DFT results

With MACE-MPA-0 (machine-learned potential), we obtain for ScInN2 (R-3m) (+2% biaxial strain in the (0001) plane) an energy difference ΔE with respect to the unstrained lattice of 11.49 meV per atom and a mean in-plane stress σ∥ (positive = tensile) of 7.196 GPa.